According to r2SCAN meta-GGA, Cs12SrHg11Sb12Se36(11-1) surface [Cm] has a surface energy of 0.14 J/m².
According to r2SCAN meta-GGA, SrAg6O4(101) surface [Pnna] has a surface energy of 0.74 J/m².